r2SCAN meta-GGA gives tetragonal Gd$_2$O$_2$Te (I4/mmm) a B$_0$ of 82 GPa. r2SCAN meta-GGA predicts that tetragonal Li$_{10}$Zn$_4$O$_9$ (P4$_2$/nmc) has a B$_0$ of 106 GPa. r²SCAN+rVV10 predicts that trigonal Bi$_4$As$_2$Se$_3$ (P$\bar{3}$m1) has a B$_0$ of 39 GPa. r²SCAN+rVV10 predicts that orthorhombic YPdGa$_2$ (Cmcm) has a B$_0$ of 111 GPa. r2SCAN meta-GGA gives MgHgZn2S4 (I-42m) a B$_0$ of 68 GPa. r2SCAN meta-GGA gives trigonal ZrCo$_3$Ga$_2$ (P$\bar{3}$m1) a B$_0$ of 156 GPa. r²SCAN+D4 gives orthorhombic CuTa$_2$S$_4$ (Pnma) a B$_0$ of 95 GPa. r²SCAN+rVV10 predicts that tetragonal ordered In$_{0.75}$Ga$_{0.25}$P (I$\bar{4}$2m) has a B$_0$ of 75 GPa. r²SCAN+rVV10 gives monoclinic Ba$_3$Al$_2$P$_4$ (C2/c) a B$_0$ of 50 GPa. r2SCAN meta-GGA predicts that CaAg6Si2 (P4/mmm) has a B$_0$ of 90 GPa. r2SCAN meta-GGA predicts that monoclinic AgNpO$_4$ (P2$_1$/c) has a B$_0$ of 69 GPa. r2SCAN meta-GGA predicts that orthorhombic SrPdGa$_3$ (Cmcm) has a B$_0$ of 75 GPa. r2SCAN meta-GGA gives orthorhombic Mg$_2$AsN$_3$ (Cmc2$_1$) a B$_0$ of 141 GPa. r²SCAN+rVV10 predicts that GeAs4Se4 (P-3m1) has a B$_0$ of 42 GPa. r2SCAN meta-GGA gives orthorhombic ZnInGaO$_4$ (Cmcm) a B$_0$ of 169 GPa. r2SCAN meta-GGA gives tetragonal BaAuAl$_2$Ge (I4mm) a B$_0$ of 65 GPa. r²SCAN+U predicts that hexagonal PbNi$_6$Mn$_2$Te$_3$O$_{18}$ (P6$_3$/m) has a B$_0$ of 156 GPa. GGA-PBEsol gives Ni2HfSb (P63/mmc) a B$_0$ of 169 GPa. r2SCAN meta-GGA predicts that Ca3N2 (R-3c) has a B$_0$ of 77 GPa. r²SCAN+U gives xanthiosite (Ni$_3$(AsO$_4$)$_2$) (P2$_1$/c) a B$_0$ of 135 GPa. r²SCAN+rVV10 gives Pa2Ir6B (Fm-3m) a B$_0$ of 280 GPa. r2SCAN meta-GGA predicts that orthorhombic YbMgAu (Pnma) has a B$_0$ of 62 GPa. r2SCAN meta-GGA gives Mg3Pt4Ga (I4/mmm) a B$_0$ of 153 GPa. r²SCAN+rVV10 predicts that rhombohedral ordered ZnSe$_{0.75}$S$_{0.25}$ (R3m) has a B$_0$ of 71 GPa. r2SCAN meta-GGA predicts that Ta3Co5 (Cmcm) has a B$_0$ of 209 GPa. r²SCAN+rVV10 gives monoclinic In$_3$Te$_2$Se$_2$ (C2/m) a B$_0$ of 46 GPa. r²SCAN+U predicts that rhombohedral Mo$_{31}$O$_{45}$(TeO$_3$) (R3) has a B$_0$ of 193 GPa. r²SCAN+U+rVV10 gives Na2Ni3O5 (P-1) a B$_0$ of 135 GPa. r2SCAN meta-GGA predicts that triclinic VSi$_{15}$(CN$_2$)$_8$N$_{16}$ (P1) has a B$_0$ of 86 GPa. r2SCAN meta-GGA gives monoclinic Ag$_8$Cd$_{15}$PdAl$_8$O$_{32}$ (C2) a B$_0$ of 106 GPa. r2SCAN meta-GGA predicts that Ag2CuPS4 (Pmn21) has a B$_0$ of 65 GPa. r²SCAN+U gives V4Mo2O13 (P1) a B$_0$ of 69 GPa.